Computed values

RbTlGeSe3 [C2/m] was studied in r2SCAN+rVV10, where its ⟨V$_{Bader}$⟩(Rb) equals 28.8 Å3, its ⟨V$_{Bader}$⟩(Tl) equals 32.2 Å3, its ⟨V$_{Bader}$⟩(Ge) equals 15.6 Å3 and its ⟨V$_{Bader}$⟩(Se) equals 36.9 Å3.

Within r2SCAN meta-GGA, Ba$_{2}$Li$_{4}$P$_{4}$Sr [Immm] is found to have a ⟨V$_{Bader}$⟩(Li) of 3.9 Å3, a ⟨V$_{Bader}$⟩(Ba) of 26.1 Å3, a ⟨V$_{Bader}$⟩(Sr) of 20.1 Å3 and a ⟨V$_{Bader}$⟩(P) of 37.3 Å3.

Cl$_{5}$Eu$_{2}$ [C2/c] was studied in r2SCAN+rVV10, where its ⟨V$_{Bader}$⟩(Eu) equals 17.8 Å3 and its ⟨V$_{Bader}$⟩(Cl) equals 27.8 Å3.

Br$_{8}$KLiNp$_{2}$ [P$\bar{1}$] was studied in r2SCAN+U, where its ⟨V$_{Bader}$⟩(K) equals 21.8 Å3, its ⟨V$_{Bader}$⟩(Li) equals 4.4 Å3, its ⟨V$_{Bader}$⟩(Np) equals 22.6 Å3 and its ⟨V$_{Bader}$⟩(Br) equals 43.3 Å3.

Within r2SCAN meta-GGA, AgSn$_{3}$Sr$_{2}$ [Pmm2] is found to have a ⟨V$_{Bader}$⟩(Sr) of 21.8 Å3, a ⟨V$_{Bader}$⟩(Ag) of 30.2 Å3 and a ⟨V$_{Bader}$⟩(Sn) of 37.5 Å3.

Within r2SCAN+U, B$_{2}$Eu$_{2}$MnO$_{6}$ [C2/m] is found to have a ⟨V$_{Bader}$⟩(Eu) of 17.4 Å3, a ⟨V$_{Bader}$⟩(Mn) of 9.7 Å3, a ⟨V$_{Bader}$⟩(B) of 1.6 Å3 and a ⟨V$_{Bader}$⟩(O) of 13.6 Å3.

Within r2SCAN meta-GGA, Sr3Ni2Sn4 [C2/m] is found to have a ⟨V$_{Bader}$⟩(Sr) of 20.5 Å3, a ⟨V$_{Bader}$⟩(Ni) of 19.6 Å3 and a ⟨V$_{Bader}$⟩(Sn) of 34.4 Å3.

La$_{2}$Si$_{2}$Sn [P4/mbm] was studied in r2SCAN meta-GGA, where its ⟨V$_{Bader}$⟩(La) equals 23.5 Å3, its ⟨V$_{Bader}$⟩(Sn) equals 31.1 Å3 and its ⟨V$_{Bader}$⟩(Si) equals 25.1 Å3.

Within r2SCAN meta-GGA, PtZn$_{4}$Zr$_{5}$ [P4/mmm] is found to have a ⟨V$_{Bader}$⟩(Zr) of 16.1 Å3, a ⟨V$_{Bader}$⟩(Pt) of 24.5 Å3 and a ⟨V$_{Bader}$⟩(Zn) of 19.7 Å3.

Within r2SCAN meta-GGA, K$_{2}$O$_{21}$S$_{6}$Sn [P$\bar{3}$] is found to have a ⟨V$_{Bader}$⟩(K) of 20.5 Å3, a ⟨V$_{Bader}$⟩(Sn) of 9.6 Å3, a ⟨V$_{Bader}$⟩(S) of 3.9 Å3 and a ⟨V$_{Bader}$⟩(O) of 17.3 Å3.

Within r2SCAN meta-GGA, BaCsF$_{6}$Rh [F$\bar{4}$3m] is found to have a ⟨V$_{Bader}$⟩(Cs) of 28.1 Å3, a ⟨V$_{Bader}$⟩(Ba) of 25.4 Å3, a ⟨V$_{Bader}$⟩(Rh) of 11.3 Å3 and a ⟨V$_{Bader}$⟩(F) of 14.2 Å3.

Within r2SCAN meta-GGA, Ce$_{2}$Ge$_{3}$Li$_{2}$ [Cmcm] is found to have a ⟨V$_{Bader}$⟩(Li) of 3.5 Å3, a ⟨V$_{Bader}$⟩(Ce) of 23.2 Å3 and a ⟨V$_{Bader}$⟩(Ge) of 31.1 Å3.

Within r2SCAN meta-GGA, AuSbO4 [C2/c] is found to have a ⟨V$_{Bader}$⟩(Au) of 18.8 Å3, a ⟨V$_{Bader}$⟩(Sb) of 10.4 Å3 and a ⟨V$_{Bader}$⟩(O) of 15.6 Å3.

Within r2SCAN meta-GGA, O$_{10}$Pb$_{2}$RbTa$_{3}$ [P4/mmm] is found to have a ⟨V$_{Bader}$⟩(Rb) of 28.5 Å3, a ⟨V$_{Bader}$⟩(Pb) of 18.9 Å3, a ⟨V$_{Bader}$⟩(Ta) of 9.3 Å3 and a ⟨V$_{Bader}$⟩(O) of 14.4 Å3.

V5W3 [Cmmm] was studied in r2SCAN meta-GGA, where its ⟨V$_{Bader}$⟩(V) equals 11.5 Å3 and its ⟨V$_{Bader}$⟩(W) equals 18.9 Å3.

Within r2SCAN+rVV10, C$_{13}$H$_{10}$BrClN$_{2}$PdS [P$\bar{1}$] is found to have a ⟨V$_{Bader}$⟩(Cl) of 31.4 Å3.

NbOTiZr$_{2}$ [P4/mmm] was studied in r2SCAN meta-GGA, where its ⟨V$_{Bader}$⟩(Zr) equals 17.0 Å3, its ⟨V$_{Bader}$⟩(Ti) equals 13.8 Å3, its ⟨V$_{Bader}$⟩(Nb) equals 26.2 Å3 and its ⟨V$_{Bader}$⟩(O) equals 10.0 Å3.

Rb$_{2}$SSe$_{2}$Si [C2/m] was studied in r2SCAN+rVV10, where its ⟨V$_{Bader}$⟩(Rb) equals 29.3 Å3, its ⟨V$_{Bader}$⟩(Si) equals 7.4 Å3, its ⟨V$_{Bader}$⟩(Se) equals 44.5 Å3 and its ⟨V$_{Bader}$⟩(S) equals 34.8 Å3.

AgC$_{2}$N$_{3}$ [P3$_{1}$21] was studied in r2SCAN+rVV10, where its ⟨V$_{Bader}$⟩(Ag) equals 20.0 Å3, its ⟨V$_{Bader}$⟩(C) equals 6.2 Å3 and its ⟨V$_{Bader}$⟩(N) equals 15.9 Å3.

HfNb2Ga4 [I4/mmm] was studied in r2SCAN meta-GGA, where its ⟨V$_{Bader}$⟩(Hf) equals 16.2 Å3, its ⟨V$_{Bader}$⟩(Nb) equals 15.7 Å3 and its ⟨V$_{Bader}$⟩(Ga) equals 17.7 Å3.

CuRhZn$_{2}$ [I4/mmm] was studied in r2SCAN meta-GGA, where its ⟨V$_{Bader}$⟩(Rh) equals 17.0 Å3, its ⟨V$_{Bader}$⟩(Cu) equals 12.0 Å3 and its ⟨V$_{Bader}$⟩(Zn) equals 11.3 Å3.

Pd8ZnP2 [C2/m] was studied in r2SCAN meta-GGA, where its ⟨V$_{Bader}$⟩(Pd) equals 15.8 Å3, its ⟨V$_{Bader}$⟩(Zn) equals 12.1 Å3 and its ⟨V$_{Bader}$⟩(P) equals 11.8 Å3.

Within r2SCAN+rVV10, AsLa$_{4}$Te$_{3}$ [Cmmm] is found to have a ⟨V$_{Bader}$⟩(La) of 24.4 Å3, a ⟨V$_{Bader}$⟩(As) of 36.4 Å3 and a ⟨V$_{Bader}$⟩(Te) of 42.5 Å3.

BaCuGe$_{2}$Mg [I$\bar{4}$m2] was studied in r2SCAN meta-GGA, where its ⟨V$_{Bader}$⟩(Ba) equals 25.9 Å3, its ⟨V$_{Bader}$⟩(Mg) equals 6.9 Å3, its ⟨V$_{Bader}$⟩(Cu) equals 18.8 Å3 and its ⟨V$_{Bader}$⟩(Ge) equals 29.6 Å3.

Within r2SCAN+rVV10, C$_{6}$H$_{5}$N$_{5}$ [Cc] is found to have a ⟨V$_{Bader}$⟩(C) of 9.4 Å3, a ⟨V$_{Bader}$⟩(H) of 4.9 Å3 and a ⟨V$_{Bader}$⟩(N) of 13.7 Å3.

AlBeF$_{5}$ [C2/c] was studied in r2SCAN meta-GGA, where its ⟨V$_{Bader}$⟩(Be) equals 1.3 Å3, its ⟨V$_{Bader}$⟩(Al) equals 3.0 Å3 and its ⟨V$_{Bader}$⟩(F) equals 14.1 Å3.

BaCl$_{2}$·H$_{2}$O [Pnma] was studied in r2SCAN meta-GGA, where its ⟨V$_{Bader}$⟩(Ba) equals 25.5 Å3, its ⟨V$_{Bader}$⟩(O) equals 16.8 Å3, its ⟨V$_{Bader}$⟩(H) equals 2.5 Å3 and its ⟨V$_{Bader}$⟩(Cl) equals 32.8 Å3.

Within r2SCAN meta-GGA, CaO$_{8}$P$_{2}$Ti [C2/c] is found to have a ⟨V$_{Bader}$⟩(Ca) of 12.5 Å3, a ⟨V$_{Bader}$⟩(Ti) of 6.7 Å3, a ⟨V$_{Bader}$⟩(P) of 2.8 Å3 and a ⟨V$_{Bader}$⟩(O) of 15.1 Å3.

C$_{8}$H$_{24}$As$_{6}$BiN$_{2}$RbS$_{12}$ [R$\bar{3}$] was studied in r2SCAN+rVV10, where its ⟨V$_{Bader}$⟩(S) equals 30.0 Å3.

AlNbTi$_{4}$ [Cmcm] was studied in r2SCAN meta-GGA, where its ⟨V$_{Bader}$⟩(Ti) equals 14.4 Å3, its ⟨V$_{Bader}$⟩(Nb) equals 25.3 Å3 and its ⟨V$_{Bader}$⟩(Al) equals 19.0 Å3.

Ni3CuC [Pm-3m] was studied in r2SCAN meta-GGA, where its ⟨V$_{Bader}$⟩(Ni) equals 10.4 Å3, its ⟨V$_{Bader}$⟩(Cu) equals 12.2 Å3 and its ⟨V$_{Bader}$⟩(C) equals 7.7 Å3.

Within r2SCAN+rVV10, C$_{14}$H$_{13}$N$_{5}$O$_{2}$S [P$\bar{1}$] is found to have a ⟨V$_{Bader}$⟩(C) of 9.4 Å3, a ⟨V$_{Bader}$⟩(H) of 6.4 Å3, a ⟨V$_{Bader}$⟩(O) of 16.8 Å3, a ⟨V$_{Bader}$⟩(N) of 12.3 Å3 and a ⟨V$_{Bader}$⟩(S) of 26.4 Å3.